First-principles data

Task: estimate the rVV10 result for HfZrS2Se2 (C2/m).
Answer: calculated energy band gap 0.6 eV

Task: estimate the PBEsol+DMFT result for Al3 Ru1 Sc3 Sn2(101̄0) surface (P6̄2m, no. 189) (12.0 Å film).
Answer: long-time d-shell moment in the paramagnet (maximum over sites) 0.056 μB, largest instantaneous d-electron local moment 1.426 μB and quasi-particle mass in units of the bare band mass 1.015

Task: estimate the r2SCAN result for Fe2 La1 O12 Sr3 Ta2 (P1, no. 1) (remark: doubtful: two programs disagree under PBEsol).
Answer: mean density of states in a window of roughly ±0.4 eV centred on E_F 0.159 states/eV per atom and spin polarisation of the electronic states near the Fermi level -100 %

Q: What does r²SCAN+SOC give for Rh5 Si1 Zn4(110) surface (P4/mmm, no. 123) (8.3 Å film)?
A: The mean density of states in a window of roughly ±0.2 eV centred on E_F is 0.511 states/eV per atom.